interstitial O$_{2}$ in amorphous In-Zn-O (In:Zn = 1:5) (Fermi energy at the conduction band edge, relative to gaseous O$_{2}$) was studied in hybrid DFT (HSE06) (remark: a learned potential made the glass; not checked against measurements, and a related check on crystals missed; without dispersion; the sites that gave a value needn't be typical), where its standard deviation over sites beside voids of the formation energy (charge 0) equals 0.39 eV.

Within DFT (r2SCAN), molecular H$_{2}$ trapped interstitially in an amorphous In/Ga/Zn oxide, In:Ga:Zn = 3:1:2 (Fermi energy at the conduction band edge, relative to gaseous H$_{2}$) (remark: a learned potential made the glass; not checked against measurements) is found to have a standard deviation over sites beside voids of the formation energy (charge 0, where H2 stays whole) of 0.16 eV.

Within DFT (r2SCAN), a molecule of O$_{2}$ occupying an interstice of a low-density amorphous InGaZnO$_{4}$ network (mass density 5.24 g/cm³) (Fermi energy at the conduction band edge, relative to gaseous O$_{2}$) (remark: a learned potential made the glass; not checked against measurements, and a related check on crystals missed; without dispersion) is found to have a standard deviation over sites beside voids of the formation energy (charge 0) of 0.07 eV, a standard deviation over sites beside voids of the formation energy (charge -1) of 0.27 eV and a standard deviation over sites beside voids of the formation energy (charge -2) of 0.39 eV.

molecular N$_{2}$ trapped interstitially in an amorphous In/Ga/Zn oxide, In:Ga:Zn = 4:2:3 (Fermi energy at the conduction band edge, relative to gaseous N$_{2}$) was studied in DD-PBE0 (remark: a learned potential made the glass; not checked against measurements; without dispersion), where its standard deviation over sites beside voids of the formation energy (charge 0) equals 0.40 eV.

interstitial N$_{2}$ in amorphous Ga-Zn-O (Ga:Zn = 1:5) (Fermi energy at the conduction band edge, relative to gaseous N$_{2}$) was studied in hybrid DFT (HSE06) (remark: a learned potential made the glass; not checked against measurements; without dispersion), where its standard deviation over sites beside voids of the formation energy (charge 0) equals 0.43 eV.

molecular H$_{2}$ trapped interstitially in an amorphous In/Ga/Zn oxide, In:Ga:Zn = 1:3:6 (Fermi energy at the conduction band edge, relative to gaseous H$_{2}$) was studied in HISS (remark: a learned potential made the glass; not checked against measurements), where its standard deviation over sites beside voids of the formation energy (charge 0, where H2 stays whole) equals 0.10 eV.

interstitial O$_{2}$ in amorphous In-Ga-O (In:Ga = 1:2) (Fermi energy at the conduction band edge, relative to gaseous O$_{2}$) was studied in DD-PBE0 (remark: a learned potential made the glass; not checked against measurements, and a related check on crystals missed; without dispersion), where its standard deviation over sites beside voids of the formation energy (charge 0) equals 0.34 eV, its standard deviation over sites beside voids of the formation energy (charge -1) equals 0.24 eV and its standard deviation over sites beside voids of the formation energy (charge -2) equals 0.33 eV.

Within hybrid DFT (HSE06), an interstitial H2 molecule in amorphous Ga-Zn oxide (Ga:Zn = 1:1) (Fermi level at the conduction band minimum, against H2 gas) (remark: a learned potential made the glass; not checked against measurements) is found to have a standard deviation over sites beside voids of the formation energy (charge 0, where H2 stays whole) of 0.11 eV.

one excess H2O in molecular or dissociated (2 OH) form in a-InGaZnO (In/Ga/Zn = 10/1/1) (Fermi level at the conduction band minimum, against water vapour) was studied in hybrid DFT (HSE06) (remark: a learned potential made the glass; not checked against measurements, and a related check on crystals missed; without dispersion), where its standard deviation over sites beside voids of the formation energy (charge 0, as two hydroxyls) equals 0.19 eV and its standard deviation over sites beside voids of the formation energy (charge 0, as a whole molecule) equals 0.40 eV.

Within DFT (r2SCAN), one added water molecule (whole or as two hydroxyls) in amorphous In-Ga oxide (In:Ga = 1:1) (Fermi level at the conduction band minimum, against water vapour) (remark: a learned potential made the glass; not checked against measurements, and a related check on crystals missed; without dispersion) is found to have a standard deviation over sites beside voids of the formation energy (charge 0, as two hydroxyls) of 0.21 eV and a standard deviation over sites beside voids of the formation energy (charge 0, as a whole molecule) of 0.29 eV.

molecular H$_{2}$ trapped interstitially in an amorphous In/Ga/Zn oxide, In:Ga:Zn = 4:1:1 (Fermi energy at the conduction band edge, relative to gaseous H$_{2}$) was studied in HISS (remark: a learned potential made the glass; not checked against measurements), where its standard deviation over sites beside voids of the formation energy (charge 0, where H2 stays whole) equals 0.15 eV.

Within DFT (r2SCAN), interstitial O$_{2}$ in amorphous In-Zn-O (In:Zn = 1:1) (Fermi energy at the conduction band edge, relative to gaseous O$_{2}$) (remark: a learned potential made the glass; not checked against measurements, and a related check on crystals missed; without dispersion) is found to have a standard deviation over sites beside voids of the formation energy (charge 0) of 0.57 eV, a standard deviation over sites beside voids of the formation energy (charge -1) of 0.26 eV and a standard deviation over sites beside voids of the formation energy (charge -2) of 0.25 eV.

molecular O$_{2}$ trapped interstitially in an amorphous In/Ga/Zn oxide, In:Ga:Zn = 1:2:1 (Fermi energy at the conduction band edge, relative to gaseous O$_{2}$) was studied in DD-PBE0 (remark: a learned potential made the glass; not checked against measurements, and a related check on crystals missed; without dispersion), where its standard deviation over sites beside voids of the formation energy (charge 0) equals 0.36 eV, its standard deviation over sites beside voids of the formation energy (charge -1) equals 0.38 eV and its standard deviation over sites beside voids of the formation energy (charge -2) equals 0.42 eV.

one excess H2O in molecular or dissociated (2 OH) form in a-InGaZnO (In/Ga/Zn = 5/1/6) (Fermi level at the conduction band minimum, against water vapour) was studied in HISS (remark: a learned potential made the glass; not checked against measurements, and a related check on crystals missed; without dispersion), where its standard deviation over sites beside voids of the formation energy (charge 0, as two hydroxyls) equals 0.42 eV and its standard deviation over sites beside voids of the formation energy (charge 0, as a whole molecule) equals 0.34 eV.

Within hybrid DFT (HSE06), interstitial N$_{2}$ in amorphous In-Ga-O (In:Ga = 2:1) (Fermi energy at the conduction band edge, relative to gaseous N$_{2}$) (remark: a learned potential made the glass; not checked against measurements; without dispersion) is found to have a standard deviation over sites beside voids of the formation energy (charge 0) of 0.63 eV.

molecular H$_{2}$ trapped interstitially in an amorphous In/Ga/Zn oxide, In:Ga:Zn = 2:1:3 (Fermi energy at the conduction band edge, relative to gaseous H$_{2}$) was studied in hybrid DFT (HSE06) (remark: a learned potential made the glass; not checked against measurements), where its standard deviation over sites beside voids of the formation energy (charge 0, where H2 stays whole) equals 0.16 eV.

Within DD-PBE0, molecular N$_{2}$ trapped interstitially in an amorphous In/Ga/Zn oxide, In:Ga:Zn = 1:3:2 (Fermi energy at the conduction band edge, relative to gaseous N$_{2}$) (remark: a learned potential made the glass; not checked against measurements; without dispersion) is found to have a standard deviation over sites beside voids of the formation energy (charge 0) of 0.32 eV.

Within DD-PBE0, the molecular O$_{2}$ interstitial defect in a-In$_{2}$O$_{3}$ (Fermi energy at the conduction band edge, relative to gaseous O$_{2}$) (remark: a learned potential made the glass; not checked against measurements, and a related check on crystals missed; without dispersion) is found to have a standard deviation over sites beside voids of the formation energy (charge 0) of 0.21 eV, a standard deviation over sites beside voids of the formation energy (charge -1) of 0.43 eV and a standard deviation over sites beside voids of the formation energy (charge -2) of 0.45 eV.

Within hybrid DFT (HSE06), molecular N$_{2}$ trapped interstitially in an amorphous In/Ga/Zn oxide, In:Ga:Zn = 2:2:1 (Fermi energy at the conduction band edge, relative to gaseous N$_{2}$) (remark: a learned potential made the glass; not checked against measurements; without dispersion) is found to have a standard deviation over sites beside voids of the formation energy (charge 0) of 0.54 eV.

Within hybrid DFT (HSE06), molecular H$_{2}$ trapped interstitially in an amorphous In/Ga/Zn oxide, In:Ga:Zn = 2:1:2 (Fermi energy at the conduction band edge, relative to gaseous H$_{2}$) (remark: a learned potential made the glass; not checked against measurements) is found to have a standard deviation over sites beside voids of the formation energy (charge 0, where H2 stays whole) of 0.12 eV.

an interstitial O2 molecule in amorphous In-Zn oxide (In:Zn = 1:2) (Fermi level at the conduction band minimum, against O2 gas) was studied in hybrid DFT (HSE06) (remark: a learned potential made the glass; not checked against measurements, and a related check on crystals missed; without dispersion), where its standard deviation over sites beside voids of the formation energy (charge 0) equals 0.31 eV, its standard deviation over sites beside voids of the formation energy (charge -1) equals 0.30 eV and its standard deviation over sites beside voids of the formation energy (charge -2) equals 0.28 eV.

interstitial H$_{2}$ in amorphous In-Zn-O (In:Zn = 5:1) (Fermi energy at the conduction band edge, relative to gaseous H$_{2}$) was studied in HSE06 (relaxed in HSE06) (remark: a learned potential made the glass; not checked against measurements), where its standard deviation over sites beside voids of the formation energy (charge 0, where H2 stays whole) equals 0.13 eV.

an interstitial N2 molecule in amorphous In-Ga-Zn oxide (In:Ga:Zn = 1:1:4) (Fermi level at the conduction band minimum, against N2 gas) was studied in HISS (remark: a learned potential made the glass; not checked against measurements; without dispersion), where its standard deviation over sites beside voids of the formation energy (charge 0) equals 0.35 eV.

Within HSE06 (relaxed in HSE06), interstitial N$_{2}$ in amorphous In-Zn-O (In:Zn = 1:3) (Fermi energy at the conduction band edge, relative to gaseous N$_{2}$) (remark: a learned potential made the glass; not checked against measurements; without dispersion) is found to have a standard deviation over sites beside voids of the formation energy (charge 0) of 0.47 eV.

one added water molecule (whole or as two hydroxyls) in amorphous In-Ga oxide (In:Ga = 3:1) (Fermi level at the conduction band minimum, against water vapour) was studied in HISS (remark: a learned potential made the glass; not checked against measurements, and a related check on crystals missed; without dispersion), where its standard deviation over sites beside voids of the formation energy (charge 0, as two hydroxyls) equals 0.38 eV and its standard deviation over sites beside voids of the formation energy (charge 0, as a whole molecule) equals 0.25 eV.

Within DD-PBE0, molecular H$_{2}$ trapped interstitially in an amorphous In/Ga/Zn oxide, In:Ga:Zn = 3:1:1 (Fermi energy at the conduction band edge, relative to gaseous H$_{2}$) (remark: a learned potential made the glass; not checked against measurements) is found to have a standard deviation over sites beside voids of the formation energy (charge 0, where H2 stays whole) of 0.09 eV.

Within DFT (r2SCAN), molecular H$_{2}$ trapped interstitially in an amorphous In/Ga/Zn oxide, In:Ga:Zn = 2:1:1 (Fermi energy at the conduction band edge, relative to gaseous H$_{2}$) (remark: a learned potential made the glass; not checked against measurements) is found to have a standard deviation over sites beside voids of the formation energy (charge 0, where H2 stays whole) of 0.17 eV.

Within DFT (r2SCAN), molecular H$_{2}$ trapped interstitially in an amorphous In/Ga/Zn oxide, In:Ga:Zn = 2:3:1 (Fermi energy at the conduction band edge, relative to gaseous H$_{2}$) (remark: a learned potential made the glass; not checked against measurements) is found to have a standard deviation over sites beside voids of the formation energy (charge 0, where H2 stays whole) of 0.15 eV.